First-principles data

| Formula | Space group | Case | Theory | Remark | Em at +2% biaxial (001) in-plane strain [eV] |
|---|---|---|---|---|---|
| HfO2 | Pca21 | Pd migration by the interstitial mechanism, path: the lowest for long-range travel along one line, charge 0 | r²SCAN | a rival form or path lies close; it may have changed its form; not checked against measurements | 0.534 |
| wurtzite AlN | P63mc | O migration by the interstitial mechanism, path: the lowest for long-range travel, charge 0 | r²SCAN | a rival form or path lies close; it may have changed its form; not checked against measurements | 1.534 |
| CuAu-type In0.5Ga0.5As | - | diffusion of interstitial Be, an ordered alloy, path: the lowest for long-range travel within one plane, charge +2 | r²SCAN | a rival form or path lies close; it may have changed its form; not checked against measurements | 0.910 |
| 4H-silicon carbide | - | diffusion of interstitial H, path: the lowest for long-range travel within one plane, charge +1 | r²SCAN | a rival form or path lies close; it may have changed its form; not checked against measurements | 0.663 |